Computed values

## silanol-terminated α-quartz SiO2(0001) slab (geminal SiOH: 9.7 nm⁻²), C atom (in C3H10N, which has no bond to the surface; bonded to 3 H and N) of reacted HNEtMe (turned into C3H10N (with H from the slab, with no bond to the surface)), coverage 0.70 per nm²
PBEsol ΔSCF on r²SCAN+rVV10 geometries results
remark: its lab check passed, but had no case like this; other products may be lower
core-level C 1s binding energy (from the vacuum level of the adsorbate-free surface, calibrated to one measured line): 292.28 eV